{"compound": "stepped Si(001)-(2×1) with rebonded SB steps, H-terminated except at the reaction site", "system": "reaction GeH3C4H9(g) → GeH2C4H9* + H* (dissociative adsorption) at two neighbouring rebonded atoms at a step's foot (bare Si and bare Si), 4.73 nm² cell", "method": "r2SCAN+rVV10", "remark": "the saddle may be that of another motion", "zero-point correction to the activation barrier (from the adsorbed state) [eV]": -0.04, "zero-point correction to the transition-state energy (relative to the separated reactants) [eV]": -0.05}
{"compound": "β-Si3N4(0001) with 6.0 NH2 and 6.0 NH per nm²", "system": "etch step (*N)2(*NH)Si(CF3) + HCl(g) → (*N)2(*NH)SiCl + CHF3(g) (HCl replacing CF3), 1.50 nm² cell", "method": "r2SCAN+rVV10", "zero-point correction to the activation barrier (from the adsorbed state) [eV]": -0.06, "zero-point correction to the transition-state energy (relative to the separated reactants) [eV]": -0.03, "zero-point correction to the adsorption energy before reaction [eV]": 0.03, "zero-point correction to the reaction energy (from the separated reactants to the separated products) [eV]": 0.16}
{"compound": "Ti(0001) whose terrace holds 3.4 F atoms per nm²", "system": "etch step *TiF2 + *F → TiF3(g) (the Ti is an adatom, and takes F from the terrace), 1.19 nm² cell", "method": "r2SCAN+rVV10", "remark": "r2SCAN+rVV10's magnetism here may be an artefact; the saddle may be that of another motion", "zero-point correction to the activation barrier [eV]": -0.03}
{"compound": "otherwise H-covered Ge(110)", "system": "reaction Si2H6(g) → SiH3* + SiH3* (dissociative adsorption) at two bonded surface atoms (bare Ge and bare Ge), 1.36 nm² cell", "method": "r2SCAN+rVV10", "zero-point correction to the activation barrier (from the adsorbed state) [eV]": -0.04, "zero-point correction to the transition-state energy (relative to the separated reactants) [eV]": -0.03, "zero-point correction to the adsorption energy before reaction [eV]": 0.01, "zero-point correction to the reaction energy (from the separated reactants to the product) [eV]": 0.06}
{"compound": "fluorinated α-Al2O3(0001) with 15.3 F/nm²", "system": "ligand transfer F* + Al(CH3)3 → CH3* + AlF(CH3)2, which hands CH3 to a top Al atom (originally bonded to 3 O and 3 F), 1.37 nm² cell", "method": "r2SCAN+rVV10", "zero-point correction to the activation barrier (from the adsorbed state) [eV]": -0.01, "zero-point correction to the transition-state energy (relative to the separated reactants) [eV]": 0.00, "zero-point correction to the adsorption energy before reaction [eV]": 0.01}
{"compound": "H-covered Si(001)-2×1", "system": "reaction GeCl2(g) + H* → GeHCl2* (insertion in a surface bond) at a surface Ge atom next to Ge, 2.36 nm² cell", "method": "r2SCAN+rVV10", "zero-point correction to the activation barrier (from the adsorbed state) [eV]": -0.02, "zero-point correction to the transition-state energy (relative to the separated reactants) [eV]": -0.01, "zero-point correction to the adsorption energy before reaction [eV]": 0.01, "zero-point correction to the reaction energy (from the separated reactants to the product) [eV]": 0.05}
{"compound": "pristine (110) facet of InP", "system": "reaction Ga(CH3)3(g) → Ga(CH3)2* + CH3* (dissociative adsorption; Ga(CH3)2 goes to the P atom and CH3 to the In atom) at two bonded surface atoms (bare In and bare P), 1.47 nm² cell", "method": "r2SCAN+rVV10", "zero-point correction to the activation barrier (from the adsorbed state) [eV]": 0.01, "zero-point correction to the transition-state energy (relative to the separated reactants) [eV]": 0.05, "zero-point correction to the adsorption energy before reaction [eV]": 0.04, "zero-point correction to the reaction energy (from the separated reactants to the product) [eV]": 0.04}
{"compound": "clean Si(001)-2×1, with one Ga atom in the nearest like top site that isn't bonded to the site", "system": "reaction PH3(g) → PH2* + H* (dissociative adsorption) at the two atoms of one dimer (bare Si and bare Si), 2.36 nm² cell", "method": "r2SCAN+rVV10", "remark": "the adsorbed state is at another site", "zero-point correction to the activation barrier (from the adsorbed state) [eV]": -0.09, "zero-point correction to the adsorption energy before reaction [eV]": 0.09}